Within GGA-PBE, Ga3AlP4 (space group R3m) (6 GPa) is found to have a hole mass (harmonic mean over directions) of 0.282 m_e.

Within GLLB-SC, CdZnTe2 (space group P3m1) is found to have a hole mass (harmonic mean over directions) of 0.242 m_e.

Within GGA-PBE, half-Heusler YNiSb (remark: doubtful: the gap is so narrow that the bands may be inverted) is found to have a hole mass (harmonic mean over directions) of 0.237 m_e.

Zn2SeTe (space group P3m1) was studied in r²SCAN, where its hole mass (harmonic mean over directions) equals 0.268 m_e.

InAl5N6 (space group Cm) (+2.4% biaxial strain in the (100) plane) was studied in vdW-DF-cx (remark: doubtful), where its hole mass (harmonic mean over directions) equals 0.784 m_e.

Within r²SCAN, Ba2PbZrO6 (space group P4/mmm) (remark: doubtful) is found to have a hole mass (harmonic mean over directions) of 1.242 m_e.

In2GeSiO7 (space group Cm) was studied in PW91 (remark: doubtful), where its hole mass (harmonic mean over directions) equals 2.463 m_e.

Within r2SCAN+D3(BJ), H2TeO4 (space group P212121) (remark: doubtful) is found to have a hole mass (harmonic mean over directions) of 5.384 m_e.

In2Al4PAs5 (space group Cm) was studied in PW91, where its hole mass (harmonic mean over directions) equals 0.213 m_e.

BaPbTi2O6 (space group P4/mmm) was studied in GGA-PBEsol (remark: doubtful), where its hole mass (harmonic mean over directions) equals 0.839 m_e.

ScGe2SbSe5 (space group P3m1) ((0001) in-plane biaxial strain of -2.25%) was studied in DFT-LDA (remark: doubtful: the gap is so narrow that the bands may be inverted), where its hole mass (harmonic mean over directions) equals 0.616 m_e.

CdSn3O4 (space group P4mm) (on the lattice of MgSn3O4) was studied in DFT-LDA (remark: doubtful: the gap is so narrow that the bands may be inverted), where its hole mass (harmonic mean over directions) equals 0.788 m_e.

Within GGA-PBEsol, BAl2P2As (space group Imm2) is found to have a hole mass (harmonic mean over directions) of 0.298 m_e.

Al2AsSb (space group R3m) was studied in GGA-PBEsol, where its hole mass (harmonic mean over directions) equals 0.191 m_e, its shear modulus (Hill average) equals 32.86 GPa, its Young's modulus (Hill average) equals 83.51 GPa, its elastic constant C11 equals 109.4 GPa and its elastic constant C12 equals 37.86 GPa.

Within PBE+rVV10L, PbSiN2 (space group P3m1) ((0001) in-plane biaxial strain of -1%) is found to have a hole mass (harmonic mean over directions) of 0.409 m_e.

TlReS4 (space group I4_1/amd) (3 GPa) was studied in revTPSS, where its hole mass (harmonic mean over directions) equals 0.507 m_e.